DFT results

amorphous InGaZnO4 (cooled at 3 K/ps), O atom (bonded to 3 In and 1 Ga at 1.91 to 2.23 Å), defect-free, quenched sample 2 by LAK on r2SCAN geometries (remark: such values missed their lab check; a learned potential made the glass) → C_Q(¹⁷O) -2.36 MHz
amorphous In-Ga oxide (In:Ga = 1:1), O atom (bonded to 2 In and 1 Ga at 1.84 to 2.14 Å) (the lower in coupling of 2 such), defect-free, quenched sample 2 by LAK on r2SCAN geometries (remark: such values missed their lab check; a learned potential made the glass; the sign means little, as η is near 1) → C_Q(¹⁷O) -4.37 MHz
amorphous In-Ga-O with In:Ga = 1:5, O atom (bonded to 3 Ga at 1.81 to 2.31 Å), defect-free quenched configuration #2 by HSE06 on r2SCAN geometries (remark: such values missed their lab check; a learned potential made the glass; the sign means little, as η is near 1) → C_Q(¹⁷O) -5.18 MHz
amorphous oxide with a metal composition of In:Ga:Zn = 1:1:2, O atom (bonded to 2 Ga and 2 Zn at 1.84 to 2.27 Å), defect-free quenched configuration #3 by LAK on r2SCAN geometries (remark: such values missed their lab check; a learned potential made the glass) → C_Q(¹⁷O) 5.32 MHz
amorphous oxide with a metal composition of In:Ga:Zn = 3:1:2, O atom (bonded to 2 In and 1 Ga; 3.08 Å from the defect) at interstitial H (charge +1; as a hydroxyl; nearest metals Zn at 2.4 Å, In at 2.5 Å, In at 2.7 Å, Ga at 3.0 Å and In at 3.0 Å) by HSE06 on r2SCAN geometries (remark: such values missed their lab check; a learned potential made the glass) → C_Q(¹⁷O) 5.37 MHz
amorphous In-Ga-Zn oxide (In:Ga:Zn = 2:2:1), O atom (bonded to 3 In and 1 Zn at 1.91 to 2.25 Å), defect-free, quenched sample 1 by r2SCAN with semicore states (remark: such values missed their lab check; a learned potential made the glass) → C_Q(¹⁷O) -2.76 MHz
amorphous In-Ga-Zn oxide (In:Ga:Zn = 2:1:1), O atom (bonded to 1 Ga and 3 Zn; 3.44 Å from the defect) at interstitial H (charge -1; as a hydroxyl; nearest metals Ga at 2.4 Å, In at 2.7 Å, In at 2.9 Å, Zn at 2.9 Å and In at 3.1 Å) by LAK on r2SCAN geometries (remark: such values missed their lab check; a learned potential made the glass; the structure isn't a minimum in HSE06; it may ionize in a larger cell; metals trap two of the electrons, and in HSE06 such forms are almost never as stable as charge +1; includes a lasting rearrangement of the glass) → C_Q(¹⁷O) 4.65 MHz
amorphous In-Ga-Zn oxide (In:Ga:Zn = 1:4:1), O atom (bonded to 2 In and 1 Ga at 1.87 to 2.08 Å), defect-free, quenched sample 2 by DFT (r2SCAN) (remark: such values missed their lab check; a learned potential made the glass) → C_Q(¹⁷O) 4.46 MHz, asymmetry ηQ of the quadrupole coupling tensor 0.70